Relaxed structures from a DFT study of the gas-phase protolysis AlF3 + HBr → AlBrF2 + HF

They can include metastable forms and fragments. Learned potentials proposed many of the starting structures.

The products' complex (1 Al, 1 Br, 3 F and 1 H atoms, singlet), relaxed in ωB97X-D3(BJ):
6
pbc="F F F"
Al 0.026 -0.596 0.01
F 1.227 -1.192 -0.942
F 0.476 1.356 -0.037
F -1.398 -0.161 -0.74
Br -0.041 -1.112 2.177
H -0.29 1.704 -0.468

The reactants' complex (1 Al, 1 Br, 3 F and 1 H atoms, singlet), relaxed in ωB97X-D3(BJ):
6
pbc="F F F"
Al -0.002 -0.346 -0.72
F 1.376 -1.238 -0.869
F -0.3 0.824 -1.842
F -1.286 -1.007 0.091
Br 0.659 1.147 1.304
H -0.446 0.62 2.036
